Simulation summary

- Ba7ScHf6O20(OH) [P1]: r²SCAN net magnetic moment μ 0.00 Bohr magnetons per atom
- Bi4Se5 [C2/m]: r2SCAN+rVV10 formation energy -0.37 eV per atom
- Sn2Sb2O5 [Cmc21]: r2SCAN+rVV10 calculated density 6.76 g/cm3, formation energy with respect to competing phases 61 meV atom⁻¹, atomization energy per atom 4.48 eV per atom, total density of states (TDOS) at EF 0.08 per eV per atom
- Sc2Co3Ni5 [R-3m]: r²SCAN calculated density 7.24 g/cm3, formation energy with respect to competing phases 54 meV atom⁻¹, atomization energy per atom 4.80 eV per atom, total density of states (TDOS) at EF 0.75 per eV per atom